According to DFT (r2SCAN), the neutral V_Mg defect (next to 1 Ga, 3 Mg and 12 Zn) in Mg3Zn8Ga (Cm) (36-site supercell) has an avg. 1NN radial relaxation around the defect (+ outward, − inward) of -0.034 angstrom and a greatest distance moved by any host atom of 0.133 angstrom.